First-principles data

At the SevenNet-l3i5 (machine-learned potential) level, the neutral Si vacancy (VSi) (site 2 of 2) in Lu1 O8 Si2 Ta1 (I-4m2) (36-atom cell, from the pure elements) shows a ΔEf of 11.75 eV.